Computed values

crystal; case; method; remark; result
short-circuited TiN(111)/Hf0.5Zr0.5O2(001)/TiN(111) capacitor with a polar Pca2_1 film and Ti-terminated electrodes; 8 cation planes thick, ordered alloy, rock-salt TiN strained to fit the film, abrupt single-domain model, polarization counted from cubic fluorite, with 1/2 O removed and 1/2 F added for each outermost cation at its top interface; LDA on r²SCAN+rVV10 geometries; not checked against measurements; "change in mean electron barrier of both interfaces on polarization reversal (Pup − P_down) 0.15 eV; energy difference between polarization states (up minus down) -0.04 J/m²"
MFM capacitor at 0 V (ferroelectric: Pca21 Hf0.5Zr0.5O2 (111), both electrodes: Ir (111)); 6 cation planes thick, ordered alloy, fcc Ir strained to fit the film, abrupt single-domain model, polarization counted from cubic fluorite, with 1/2 O removed and 1/2 F added for each outermost cation at its top interface; r²SCAN+rVV10; not checked against measurements; "change in mean electron barrier of both interfaces on polarization reversal (Pup − P_down) 0.03 eV; energy difference between polarization states (up minus down) -0.01 J/m²; top-electrode bias that makes the up and down polarization states degenerate, to first order 0.01 V"